| compound | case | method | remark | intrinsic activation energy of the surface step, from the adsorbed reactant [eV] |
|---|---|---|---|---|
| the reaction CFO* → CF* + O* on Ir(100) | - | r2SCAN+rVV10//rev-vdW-DF2 | the same calculation in rev-vdW-DF2 missed its lab check | 0.78 |
| reaction Rh(MeCp)(chd)* → Rh(cyclo[C(CH2)CHCHCHCH])(chd)* + H* on Rh(211) precovered with 7.9 O per nm² | 1.78 nm² cell, chd: 1,3-cyclohexadiene | rev-vdW-DF2 | this method missed its lab check on clean surfaces' barriers; the layer rearranges into a higher form than its reference, and a lower one may exist; an adsorbate's ring lies on the surface, and has nearly left its metal | 0.59 |